First-principles data

When the (101) surface of ZrTi2Al5 (space group I4/mmm) is calculated with r²SCAN, the work function φ is 4.25 eV.
When the (101̄1) face of hexagonal ThNi₂H₆ (space group P6/mmm) (ISPIN = 1) is calculated with r²SCAN, the work function φ is 3.71 eV.
We ran r²SCAN on the (100) face of monoclinic Ca₅Ni₃ (space group C2/m) (ISPIN = 1) and found that its work function φ is 2.52 eV.
We ran r²SCAN on the (100) face of monoclinic Fe₅Ni₇ (space group C2/m) and found that its work function φ is 4.61 eV.